First-principles data

Ruddlesden–Popper Al2Dy2SrO7
functional: r2SCAN
mean net atomic charge of Sr from Bader analysis: 1.60 e
mean net atomic charge of Dy from Bader analysis: 2.17 e
mean net atomic charge of Al from Bader analysis: 2.59 e
mean net atomic charge of O from Bader analysis: -1.59 e

Ru6NbTi5 in #71
functional: r2SCAN
ωp: 4.32 eV
rms Fermi velocity ⟨v_F²⟩^(1/2): 6.21 ×10⁵ m/s
ρ·λ: 16.9 ×10⁻¹⁶ Ω m²
minimum plasma energy ħω_p: 4.04 eV
largest intraband plasma frequency: 4.56 eV
resistivity–mean free path product along the best axis: 15.1 ×10⁻¹⁶ Ω m²

InNiTb in #189
functional: r2SCAN
maximum ρλ over the transport axes: 20.9 ×10⁻¹⁶ Ω m²

NiYSrO4 in #107
functional: r2SCAN+U
saturation magnetization: 0.14 T
degree of spin polarisation at the Fermi energy: 100 %

Bi2AuPd9 in #123
functional: r2SCAN
C11: 185 GPa
C12: 137 GPa
C13: 135 GPa
C33: 182 GPa
C44: 57.9 GPa
C66: 53.9 GPa

Y2As in #62
functional: r2SCAN+rVV10
reflectance at a wavelength of 450 nm: 38 %
reflectance at a wavelength of 550 nm: 33 %
reflectance at a wavelength of 633 nm: 41 %
reflectance at a wavelength of 650 nm: 41 %

ZnZr7 in #225
functional: r2SCAN
position of the reflectivity dip: 540 nm
reflectivity at the dip wavelength: 51 %

Ga4IrSr in #63, recoil-free γ-ray resonance absorption by iridium-193
functional: r2SCAN
iridium isomer shift referenced to metallic iridium: 0.59 mm/s